{"compound": "YIn2Pb intermetallic", "space_group": "No. 123", "method": "r²SCAN", "energy release (−ΔE) on reactive uptake of N2 [eV per molecule]": 4.77, "N2 uptake by weight in the first reaction step [%]": 0.9}
{"compound": "CuScSeS", "space_group": "No. 156", "method": "r²SCAN", "volumetric mass density [g/cm³]": 4.63, "energy above the lowest-energy combination of other phases [meV/atom]": 15, "E_coh [eV/atom]": 4.72}
{"compound": "yttrium phosphide (YP5)", "space_group": "No. 11", "method": "HSE06", "calculated electronic band gap [eV]": 0.70}
{"compound": "Ge5Se4S", "space_group": "No. 12", "method": "HSE06", "calculated electronic band gap [eV]": 0.09}
{"compound": "wurtzite-derived MgGeN2(100) surface", "method": "r²SCAN", "ionization potential [eV]": 4.97}
{"compound": "scandium aluminum carbide (Sc3AlC2)", "space_group": "No. 194", "method": "r²SCAN", "shear modulus of elasticity [GPa]": 41, "Young modulus [GPa]": 106}
{"compound": "CuPt-type PdAg(10-14) surface", "method": "r²SCAN", "work function φ [eV]": 4.73}
{"compound": "LaCoAs2", "space_group": "P4/nmm", "method": "r²SCAN", "cell volume per atom [Å^3/atom]": 20.3}
{"compound": "V6W3Mo", "space_group": "P21/m", "method": "PBEsol", "formation energy per atom [eV/atom]": -0.07}
{"compound": "trirutile Ta2VO6", "method": "r²SCAN", "incompressibility [GPa]": 209}
{"compound": "cerium thorium nitride (CeThN2)", "space_group": "No. 166", "system": "no spin", "method": "r²SCAN", "volumetric mass density [g/cm³]": 9.94, "E_coh [eV/atom]": 6.59, "total DOS at the Fermi energy [per eV per atom]": 0.782}
{"compound": "As2TeSe2", "space_group": "No. 12", "method": "diffusion Monte Carlo on cohesion (with LDA's fixed nodes, against r2SCAN+rVV10)", "DMC correction to the cohesive energy [eV/atom]": -0.23}